DFT results

Task: estimate the HSE06 result for Hg3Zn3Te2SSe3 [P31m, trigonal] (remark: doubtful: it includes the strain energy of another functional's geometry).
Answer: energy of mixing from HgZnSSe and HgZnTeSe in the P3m1 structure 0.301 meV/atom